Q: What does DFT (r2SCAN) give for HfZrTi2V2Ru2 [P-4m2, No. 115] (remark: not the ground state; doubtful)?
A: The Hill-averaged shear modulus GH is 73.93 GPa, the Young's modulus E in the Hill approximation is 191.5 GPa, the elastic modulus C11 is 250.1 GPa, the elastic modulus C12 is 120.0 GPa, the elastic modulus C13 is 97.31 GPa and the elastic modulus C33 is 274.4 GPa.

Task: estimate the DFT (r2SCAN) result for LuIn2BiTe4 [P2/m].
Answer: Hill-averaged shear modulus GH 19.90 GPa, Young's modulus E in the Hill approximation 49.48 GPa, polycrystalline Poisson's ratio ν (Hill average) 0.243, speed of sound (longitudinal, polycrystalline) 2.914 km/s, vt (polycrystal) 1.697 km/s and Debye characteristic temperature from elastic data 173.4 K

Q: What does MACE-MPA-0 (machine-learned potential) give for CsScCdCl6 [P312, No. 149]?
A: The Hill-averaged shear modulus GH is 5.13 GPa, the Young's modulus E in the Hill approximation is 13.48 GPa, the elastic modulus C11 is 24.62 GPa, the elastic modulus C12 is 11.22 GPa, the elastic modulus C13 is 7.33 GPa and the elastic modulus C33 is 13.62 GPa.

Q: What does MACE-MPA-0 (machine-learned potential) give for BaMgZnBi2 [Cmc21, No. 36]?
A: The Hill-averaged shear modulus GH is 14.82 GPa, the Young's modulus E in the Hill approximation is 38.64 GPa, the polycrystalline Poisson's ratio ν (Hill average) is 0.303, the speed of sound (longitudinal, polycrystalline) is 2.791 km/s, the vt (polycrystal) is 1.483 km/s and the Debye characteristic temperature from elastic data is 155.8 K.

Task: estimate the PET-OMat-S (machine-learned potential) result for TiTaV2C4 [C2/m, No. 12].
Answer: Hill-averaged shear modulus GH 176.7 GPa, Young's modulus E in the Hill approximation 437.4 GPa, polycrystalline Poisson's ratio ν (Hill average) 0.238, speed of sound (longitudinal, polycrystalline) 8.034 km/s, vt (polycrystal) 4.711 km/s and Debye characteristic temperature from elastic data 724.8 K

Task: estimate the PET-OMat-S (machine-learned potential) result for CrFe5Tl2 [I4/mmm, No. 139].
Answer: Hill-averaged shear modulus GH 34.45 GPa, Young's modulus E in the Hill approximation 91.86 GPa, elastic modulus C11 157.1 GPa, elastic modulus C12 34.79 GPa, elastic modulus C13 75.75 GPa and elastic modulus C33 143.0 GPa

Q: What does MACE-MPA-0 (machine-learned potential) give for AgCu2MnSe4 [Ama2, No. 40]?
A: The Hill-averaged shear modulus GH is 12.49 GPa, the Young's modulus E in the Hill approximation is 34.81 GPa, the largest normal-mode wavenumber at the simulation cell's Brillouin-zone center is 238.8 1/cm, the relative energy E_rel (reference: I-42m ordering) is 11.48 meV/atom, the polycrystalline Poisson's ratio ν (Hill average) is 0.394 and the speed of sound (longitudinal, polycrystalline) is 3.622 km/s.

Task: estimate the SevenNet-0 (machine-learned potential) result for InTaP2O8 [C2/m, No. 12].
Answer: Hill-averaged shear modulus GH 17.99 GPa, Young's modulus E in the Hill approximation 45.36 GPa, polycrystalline Poisson's ratio ν (Hill average) 0.261, speed of sound (longitudinal, polycrystalline) 3.697 km/s, vt (polycrystal) 2.103 km/s and Debye characteristic temperature from elastic data 273.3 K

Q: What does PET-OMat-S (machine-learned potential) give for Mo3TaC2N2 [R-3m, No. 166]?
A: The Hill-averaged shear modulus GH is 69.79 GPa, the Young's modulus E in the Hill approximation is 195.1 GPa, the elastic modulus C11 is 489.6 GPa, the elastic modulus C12 is 197.7 GPa, the elastic modulus C13 is 274.8 GPa and the elastic modulus C33 is 391.0 GPa.

Task: estimate the PET-OMat-S (machine-learned potential) result for CoPdFe6Pt2Ni6 [Cm, No. 8].
Answer: Hill-averaged shear modulus GH 115.3 GPa, Young's modulus E in the Hill approximation 298.7 GPa, polycrystalline Poisson's ratio ν (Hill average) 0.295, speed of sound (longitudinal, polycrystalline) 5.941 km/s, vt (polycrystal) 3.202 km/s and Debye characteristic temperature from elastic data 471.9 K

Task: estimate the DFT (PBEsol) result for In2Al3P4Sb [Imm2].
Answer: Hill-averaged shear modulus GH 36.06 GPa, Young's modulus E in the Hill approximation 92.43 GPa, polycrystalline Poisson's ratio ν (Hill average) 0.282, empirically estimated Vickers hardness 5.444 GPa and speed of sound (longitudinal, polycrystalline) 5.547 km/s

Task: estimate the EAM (force field) result for Ti4W5 [P-3m1, No. 164].
Answer: Hill-averaged shear modulus GH 100.8 GPa, Young's modulus E in the Hill approximation 262.6 GPa, elastic modulus C11 373.9 GPa, elastic modulus C12 156.1 GPa, elastic modulus C13 137.3 GPa and elastic modulus C33 388.5 GPa

Q: What does PET-MAD-S 1.6+D3(BJ) (machine-learned potential) give for La2STeH2 [P-3m1, No. 164]?
A: The Hill-averaged shear modulus GH is 44.09 GPa, the Young's modulus E in the Hill approximation is 109.8 GPa, the elastic modulus C11 is 136.5 GPa, the elastic modulus C12 is 44.01 GPa, the elastic modulus C13 is 44.21 GPa and the elastic modulus C33 is 112.7 GPa.

Q: What does PET-OMat-S (machine-learned potential) give for Hf2Ir5Mn [Amm2]?
A: The Hill-averaged shear modulus GH is 106.6 GPa, the Young's modulus E in the Hill approximation is 275.7 GPa, the polycrystalline Poisson's ratio ν (Hill average) is 0.293, the speed of sound (longitudinal, polycrystalline) is 4.462 km/s, the vt (polycrystal) is 2.416 km/s and the Debye characteristic temperature from elastic data is 321.3 K.

Q: What does PET-OMat-S (machine-learned potential) give for Co9InSn2 [P4/mmm]?
A: The Hill-averaged shear modulus GH is 43.62 GPa, the Young's modulus E in the Hill approximation is 119.0 GPa, the elastic modulus C11 is 173.8 GPa, the elastic modulus C12 is 133.2 GPa, the elastic modulus C13 is 132.4 GPa and the elastic modulus C33 is 172.9 GPa.

Task: estimate the PET-OMat-S (machine-learned potential) result for V4Mo3Rh [P4/mmm, No. 123].
Answer: Hill-averaged shear modulus GH 61.62 GPa, Young's modulus E in the Hill approximation 168.7 GPa, elastic modulus C11 329.9 GPa, elastic modulus C12 169.0 GPa, elastic modulus C13 144.0 GPa and elastic modulus C33 350.1 GPa